First-principles data

Na3In2P3 (Cmc21) / r2SCAN+rVV10 / enthalpy of formation -0.48 eV per atom
monoclinic RbCa₂Ta₃O₁₀ (P2₁/c, no. 14) / r²SCAN / weighted surface energy γ̄ (Wulff shape) 0.57 J/m2 / Wulff area ratio A_{hkl}/A_total for the dominant form 64 % / equilibrium morphology flatness 3.61 / elongation of the crystal's equilibrium form 1 / sphericity of the equilibrium crystal shape 0.69 / energy of formation of a 5 nm nanocrystal -3.095 eV per atom
triclinic Tl₈Al₄Si₂Te₃Se₁₁ (P1, no. 1) / r2SCAN+rVV10 / volume 29.6 Å³/atom
orthorhombic Sr₂BiAlS₅ (Pnma, no. 62) / r2SCAN+rVV10 / volume 24.6 Å³/atom
orthorhombic Cd₃SeS₂ (Immm, no. 71) / r²SCAN / enthalpy of formation -0.70 eV per atom
orthorhombic Be₄CdPo₃Te₂ (Imm2, no. 44) / r²SCAN / G 29 GPa / elastic modulus 73 GPa
tetragonal Cs₄KAu₄Br (P4/mmm, no. 123), Ca_K / r2SCAN+rVV10, against HSE06's band edges / dopant donor level below the CBM 0.08 eV / deepest defect energy level (above the VBM or below the CBM, whichever is closer) 0.08 eV
monoclinic Lu₂UTiO₈ (C2, no. 5) / HSE / calculated band gap 3.67 eV
orthorhombic BaThO₃ (Pnma, no. 62) / r²SCAN / ρ 7.58 g/cm3 / formation energy with respect to competing phases 10 meV/atom / cohesive energy per atom 6.91 eV per atom; vs experiment: BaThO3 (perovskite type): density 7.68 g/cm³ (X-ray cell volume)
olivine-type NaLuSiO₄(001) surface / r²SCAN (remark: may be polar) / E_surf 1.41 J/m2
tetragonal AgIn₅Te₄Se₄ (P4̄2m, no. 111) / r2SCAN+rVV10 / G 14 GPa / elastic modulus 37 GPa
triclinic Gd₁₀Lu₃Sc₃O₂₄ (P1̄, no. 2) / r²SCAN / enthalpy of formation -3.77 eV per atom
cubic Sc₃TaC₄ (Pm3̄m, no. 221) / r²SCAN / volume 12.0 Å³/atom
WBS4 (P21) / r2SCAN+rVV10 / enthalpy of formation -0.67 eV per atom
KLaCo3Ge3 (P4/nmm), no spin / r2SCAN+rVV10 / volume 20.6 Å³/atom
monoclinic Sr₂SmNbO₆(113̄) surface (P2₁/c, no. 14) / r²SCAN / E_surf 1.10 J/m2
trigonal Ca₄In₂Te₅ (P3̄m1, no. 164) / r²SCAN / bulk modulus B0 28 GPa
monoclinic RbKNaGaCl₆ (P2₁, no. 4) / r²SCAN / ρ 2.61 g/cm3 / formation energy with respect to competing phases 88 meV/atom / cohesive energy per atom 3.16 eV per atom
RuOs (Pmma), dilute Cu solute / GGA-PBEsol / enthalpy of solution of Cu 1.10 eV / copper solution energy E_sol at saturation 1.10 eV / Cu solute misfit volume ΔV -1.4 Å³ / excess of the dissolution enthalpy at saturation over its element-referenced value 0.00 eV
orthorhombic SrCa(SO₄)₂ (Pmmn, no. 59), gap: HSE06, wavelength: 589, thickness: 500 / r2SCAN with independent particles and HSE06's gap, at 589 nm / real part of the refractive index at 589 nm (provided the direct gap exceeds the photon energy) 1.61 / birefringence at 589 nm (if below the direct band gap) 0.038
tetragonal Ni₃Pd (P4/mmm, no. 123) / r²SCAN / G 80 GPa / elastic modulus 213 GPa
triclinic Mg₇Be₈InS₁₆ (P1, no. 1), gap: own, wavelength: 589, thickness: 500 / r2SCAN with independent particles and r2SCANh's gap, where absorption reaches 1 per μm (remark: by direct transitions alone, 0.29 eV above the indirect gap) / optical absorption edge taken at α = 1 μm⁻¹ 1.77 eV
monoclinic IrOsSbTeSeS (P2₁, no. 4) / r2SCAN+rVV10 / bulk modulus B0 156 GPa
Cs16Cd8OTe15 (Pmn21) / r2SCAN+rVV10 / ρ 4.76 g/cm3 / formation energy with respect to competing phases 22 meV/atom / cohesive energy per atom 2.68 eV per atom